Crystal & Space group & Method & Result \\
\hline
Li2CaTa2O7 & Pnma & r²SCAN & electric field gradient Vzz at Li -0.127 ×10²¹ V/m²; EFG asymmetry parameter η at the Li site 0.51; size of the Li NMR quadrupolar coupling CQ 0.122 MHz; frequency of the uppermost Li NQR line 0.064 MHz; electric field gradient Vzz at Ca -1.86 ×10²¹ V/m²; EFG asymmetry parameter η at the Ca site 0.30 \\
monoclinic ordered SrGe₀.₅Si₀.₅ & P2₁/m, no. 11 & r²SCAN & electric field gradient Vzz at Ge -10.6 ×10²¹ V/m²; EFG asymmetry parameter η at the Ge site 0.76; size of the Ge NMR quadrupolar coupling CQ 50.5 MHz; frequency of the uppermost Ge NQR line 8.01 MHz; electric field gradient Vzz at Si -4.40 ×10²¹ V/m²; EFG asymmetry parameter η at the Si site 0.79 \\
orthorhombic ordered Hg₀.₅Zn₀.₅Se & Pmn2₁, no. 31 & r²SCAN+rVV10 & electric field gradient Vzz at Zn -0.84 ×10²¹ V/m²; EFG asymmetry parameter η at the Zn site 0.70; size of the Zn NMR quadrupolar coupling CQ 2.49 MHz; frequency of the uppermost Zn NQR line 0.691 MHz \\
tetragonal HfRu₂Zn & P4/mmm, no. 123 & r²SCAN & electric field gradient Vzz at Hf -1.90 ×10²¹ V/m²; EFG asymmetry parameter η at the Hf site 0.00; size of the Hf NMR quadrupolar coupling CQ 155 MHz; frequency of the uppermost Hf NQR line 33.2 MHz; electric field gradient Vzz at Ru -5.51 ×10²¹ V/m²; EFG asymmetry parameter η at the Ru site 0.67 \\